First-principles data

## Hf₂Se₄SnTe₂ (No. 156)
optB88-vdW results
DOS near EF (about ±0.2 eV): 0.230 states/eV per atom

## Ca₂InZn₂ (No. 71)
PBEsol results
DOS near EF (about ±0.2 eV): 0.495 states/eV per atom
Hill shear modulus: 26.78 GPa
VRH-averaged elastic modulus E: 67.27 GPa
direction-averaged Drude plasma frequency: 4.641 eV
mean ρ0 × λ over crystal directions: 15.27 10⁻¹⁶ Ω m²
ν_VRH: 0.256

## CoPt₈ (No. 139)
PBEsol results
DOS near EF (about ±0.2 eV): 1.383 states/eV per atom
spin polarization around the Fermi energy: -33.01 %
Hill shear modulus: 95.50 GPa
VRH-averaged elastic modulus E: 257.2 GPa
elastic tensor component C11: 418.1 GPa
elastic tensor component C12: 185.5 GPa

## ZrVCSi (P-3m1), on the lattice of TiVCSi
optB88-vdW results
DOS near EF (about ±0.2 eV): 0.411 states/eV per atom